We ran r2SCAN on heavily doped InGaZnO₄ (R3m) in which 3.1×10²¹ calcium atoms per cm³ replace 25% of the zinc atoms (crystal with Ga and Zn in separate layers, periodic array of neutral dopants, at the undoped r2SCAN lattice, no spin-orbit coupling) (remark: not checked against measurements) and found that its shift of the valence band edge on doping (aligned at the host's cores) is -0.251 eV, its spectral weight kept by the valence band edge is 77 %, its share of the valence band edge on Ca is 1.8 %, its shift of the conduction band edge on doping (aligned at the host's cores) is 0.159 eV, its spectral weight kept by the conduction band edge is 93 % and its share of the conduction band edge on Ca is 0.8 %.